DFT results

diamond-cubic Ge (space group Fd-3m), interstitial O, at the measured lattice, charge 0, C1 but nearly C2 symmetry, atom: the defect's O, with 2 Ge as neighbours / DFT-r2SCAN / Einstein frequency along the stiffest axis (all other atoms fixed): 814 1/cm / middle principal Einstein frequency of the atom with the rest of the lattice held fixed: 341 1/cm / single-atom vibrational frequency in the softest direction with all other atoms frozen: 103 1/cm
alpha-quartz SiO2 (space group P3221), Al on Si's site next to Mg on Si's site, charge -1, C1 symmetry, atom: the defect's O, with 1 O, 1 Si and 1 Mg as neighbours / DFT-r2SCAN / Einstein frequency along the stiffest axis (all other atoms fixed): 767 1/cm / middle principal Einstein frequency of the atom with the rest of the lattice held fixed: 546 1/cm / single-atom vibrational frequency in the softest direction with all other atoms frozen: 286 1/cm
4H-SiC (space group P6_3mc), N–N complex (N_i–N_i), 4H polytype, charge -2, Cs symmetry, atom: the other of the defect's two N, with 1 C and 3 Si as neighbours / DFT-r2SCAN (remark: further local modes may be missing) / Einstein frequency along the stiffest axis (all other atoms fixed): 922 1/cm / middle principal Einstein frequency of the atom with the rest of the lattice held fixed: 742 1/cm / single-atom vibrational frequency in the softest direction with all other atoms frozen: 687 1/cm
alpha-Al2O3, O self-interstitial (O_i), charge 0, C2 symmetry, atom: the defect's O, with 1 O and 3 Al as neighbours / DFT-r2SCAN / Einstein frequency along the stiffest axis (all other atoms fixed): 751 1/cm / middle principal Einstein frequency of the atom with the rest of the lattice held fixed: 530 1/cm / single-atom vibrational frequency in the softest direction with all other atoms frozen: 429 1/cm
Si, Ge–Si complex (Ge_Si–Si_i), charge 0, Cs symmetry, atom: the defect's Si, with 4 Si and 1 Ge as neighbours / DFT-r2SCAN / Einstein frequency along the stiffest axis (all other atoms fixed): 373 1/cm / middle principal Einstein frequency of the atom with the rest of the lattice held fixed: 274 1/cm / single-atom vibrational frequency in the softest direction with all other atoms frozen: 213 1/cm / highest local vibrational mode (LVM) frequency with only this atom allowed to move (64-site supercell, single-k-point sampling): 380 1/cm
beta-Si3N4 (space group P6_3/m), O at an interstitial site (O_i), charge 0, Cs symmetry, atom: the defect's O, with 1 N and 1 Si as neighbours / PBEsol at r²SCAN's lattice / Einstein frequency along the stiffest axis (all other atoms fixed): 642 1/cm
monoclinic HfO2, C–Si complex (CO–SiHf), charge +2, at a 3-fold site of O, C1 symmetry, atom: the defect's Si, with 4 O and 1 C as neighbours / DFT-r2SCAN / Einstein frequency along the stiffest axis (all other atoms fixed): 610 1/cm / middle principal Einstein frequency of the atom with the rest of the lattice held fixed: 531 1/cm / single-atom vibrational frequency in the softest direction with all other atoms frozen: 426 1/cm
C (space group Fd-3m), B on C's site next to interstitial H, charge 0, C1 but nearly Cs symmetry, atom: the defect's H, with 1 C and 1 B as neighbours / DFT-r2SCAN / Einstein frequency along the stiffest axis (all other atoms fixed): 2726 1/cm / middle principal Einstein frequency of the atom with the rest of the lattice held fixed: 2046 1/cm / single-atom vibrational frequency in the softest direction with all other atoms frozen: 679 1/cm
wurtzite AlN (space group P63mc), interstitial C, charge +4, C3v symmetry, atom: the defect's C, with 3 N and 3 Al as neighbours / DFT-r2SCAN / Einstein frequency along the stiffest axis (all other atoms fixed): 1073 1/cm / middle principal Einstein frequency of the atom with the rest of the lattice held fixed: 1071 1/cm / single-atom vibrational frequency in the softest direction with all other atoms frozen: 720 1/cm
Si2N2O (space group Cmc2_1), Al–vacancy complex (AlSi–VO), charge +1, C1 symmetry, atom: the defect's Al, with 3 N as neighbours / PBEsol at r²SCAN's lattice / Einstein frequency along the stiffest axis (all other atoms fixed): 634 1/cm
monoclinic ZrO2 (space group P21/c), interstitial F next to interstitial H, charge 0, C1 symmetry, atom: the defect's F, with 3 Zr and 6 O as neighbours / DFT-r2SCAN (remark: the structure may be metastable in r2SCAN) / Einstein frequency along the stiffest axis (all other atoms fixed): 465 1/cm / middle principal Einstein frequency of the atom with the rest of the lattice held fixed: 376 1/cm / single-atom vibrational frequency in the softest direction with all other atoms frozen: 225 1/cm